Simulation summary

Calculations on Al substituting for Mn in Mg3MnO4 [C2/m] (1 in 6) with r2SCAN meta-GGA (remark: doubtful: the moment doesn't fit the electron count, so bands are partly filled on this k-mesh) yield a total magnetization of the cell of 5.086 μ_B and a highest spin moment of any atom of 4.105 μ_B.
With DFT (PBE), we obtain for Cu5Pt [No. 164] an average DOS within approximately ±0.4 eV of the Fermi level of 0.323 states/eV per atom.
With MACE-MPA-0 (machine-learned potential), we obtain for K2NiF4-type Ba2O4Sn(001) (6.6 Å thick film) a surface energy σ of 0.52 J m⁻².
Calculations on Rb substituting for K in K2ZrO3 [Pnma] (1 in 8) with r2SCAN meta-GGA yield a substitution energy of 0.10 eV.
Calculations on an In-on-Ge substitution in antifluorite GeMg2 (substituted fraction x = 1/8) with DFT (PBE) (remark: doubtful) yield a total magnetization of the cell of 0.341 μ_B and a highest spin moment of any atom of 0.048 μ_B.
Calculations on a neutral Te vacancy in Cd3S2Te [P3m1] (under -3% of biaxial strain in the (0001) plane (on the ordered crystal's own axes), 24-atom cell, from the pure elements) with DFT-LDA yield a defect formation enthalpy ΔH_f of 1.16 eV.
Calculations on a sheet of Bi3SbTe6 [Cm] (1 layer) with PBEsol+D3 yield a conduction band minimum below the vacuum level of 4.14 eV.
With PBE+D3(BJ), we obtain for the (001) surface of rock-salt AlAs [Fm-3m] (10.5 Å film) a vacuum work function of 4.82 eV.